DFT results

With DFT (LDA), we obtain for K4AuCl3 (space group Pm-3m, No. 221) a bulk modulus K of 22 GPa.
With DFT-PBEsol, we obtain for HfTiGe2C4 (space group P3m1, No. 156) a bulk modulus K of 162 GPa.
With PET-MAD-S 1.6 (machine-learned potential), we obtain for BaSrAuGa (space group R3m, No. 160) a bulk modulus K of 14 GPa.
Calculations on MgCu2SiS2Se2 (space group Fmm2, No. 42) with SevenNet-0 (machine-learned potential) yield a bulk modulus K of 65 GPa.
Calculations on NbIrCo (space group P63/mmc, No. 194) with DFT-HSE06 yield a bulk modulus K of 300 GPa.
Calculations on Mg4Cu3AgAl4 (space group P2/m, No. 10) with SevenNet-0 (machine-learned potential) yield a bulk modulus K of 76 GPa.
With DFT-r2SCAN, we obtain for inverse perovskite Ti3InC a bulk modulus K of 156 GPa.
With SevenNet-0 (machine-learned potential), we obtain for LaYOs4 (space group F-43m, No. 216) a bulk modulus K of 187 GPa.